First-principles data

Rb2TiI6 (Fm-3m), interstitial H by r2SCAN+rVV10, against HSE06's band edges -> E<sub>C</sub> − E<sub>D</sub> 0.54 eV, E<sub>A</sub> − E<sub>V</sub> 1.51 eV, deepest defect transition level, from the nearer of the VBM and CBM 0.54 eV
CsAgCu2S2 (C2/m), interstitial H by r2SCAN+rVV10, against HSE06's band edges -> E<sub>C</sub> − E<sub>D</sub> 1.93 eV, E<sub>A</sub> − E<sub>V</sub> 1.61 eV, deepest defect transition level, from the nearer of the VBM and CBM 1.05 eV
trigonal Cs<sub>3</sub>Ir<sub>2</sub>Br<sub>9</sub> (P-3m1, #164), interstitial H (H<sub>i</sub>) by r2SCAN+rVV10, against HSE06's band edges -> E<sub>C</sub> − E<sub>D</sub> 1.14 eV, H<sub>i</sub> acceptor level above the VBM 1.12 eV, deepest defect transition level, from the nearer of the VBM and CBM 0.69 eV
triclinic RbBi<sub>2</sub>Br<sub>7</sub> (P-1, #2), interstitial H (H<sub>i</sub>) by r2SCAN+rVV10, against HSE06's band edges -> E<sub>C</sub> − E<sub>D</sub> 1.41 eV, E<sub>A</sub> − E<sub>V</sub> 2.29 eV
YBS3 (Pna21), P on S's site by r2SCAN+rVV10, against HSE06's band edges -> E<sub>C</sub> − E<sub>D</sub> 1.76 eV, dopant acceptor level above the valence band maximum 1.54 eV
hexagonal NaLiO<sub>2</sub> (P6<sub>3</sub>/mmc, #194), interstitial H (H<sub>i</sub>) by r2SCAN, against HSE06's band edges -> E<sub>C</sub> − E<sub>D</sub> 3.56 eV, H<sub>i</sub> acceptor level above the VBM 1.25 eV, deepest defect transition level, from the nearer of the VBM and CBM 1.25 eV